Computed values

[HSE06] Li2NiO2 in P-3m1, (0001) surface, 9.9 Å film: electron affinity = 0.81 eV